Simulation summary

Within GGA-PBEsol, the BaCaCdPAs(100) surface in Cmc2<sub>1</sub>, no. 36 (4.4 Å film) is found to have an ionization potential of 2.6 eV.
A slab model of the (11-20) surface of Y<sub>2</sub>CF<sub>2</sub> (about 7 Å thick (on the ordered crystal's own axes), with Bi for the outermost Y) was studied in optB88-vdW, where its ionization potential equals 3.7 eV.
the LaYCu<sub>2</sub>O<sub>4</sub>(11-20) surface in P-3m1, no. 164 (3.7 Å film) was studied in vdW-DF3-opt2, where its ionization potential equals 4.7 eV.
A neutral arsenic-site vacancy (VAs) in a sheet of SiAsS (36-atom cell) was studied in HSE, where its ionization potential equals 5.3 eV.
the YS<sub>2</sub>(001) surface in P2<sub>1</sub>/c, no. 14 (11.6 Å film) was studied in LDA, where its ionization potential equals 5.6 eV.
Within rVV10, a 2D sheet of SnPtS<sub>2</sub>Se<sub>2</sub> in Cm, no. 8 (4 layers) (remark: doubtful) is found to have an ionization potential of 4.9 eV.
Within WC, the Sn<sub>2</sub>Ge<sub>3</sub>S<sub>2</sub>Se<sub>3</sub>(010) surface in Cm, no. 8 (4.0 Å film) is found to have an ionization potential of 4.8 eV.
Within HSE, the (100) surface of Cd4ZnS5 in Imm2 (4.0 Å film) is found to have an ionization potential of 6.6 eV.
the FrCuO(100) surface in Cmcm, no. 63 (9.1 Å film) was studied in r2SCAN+D4, where its ionization potential equals 2.3 eV.
A 2D sheet of rhombohedral CrCl<sub>3</sub> (1 layer) was studied in rev-vdW-DF2, where its ionization potential equals 6.8 eV.
Within AM05, the Cd<sub>5</sub>Se<sub>3</sub>Te<sub>2</sub>(010) surface in R3m, no. 160 (4.4 Å film) is found to have an ionization potential of 5.5 eV.
Within GGA-PBEsol, the InGaAlAs<sub>3</sub>(11-20) surface in P3m1, no. 156 (6.2 Å film) is found to have an ionization potential of 5.1 eV.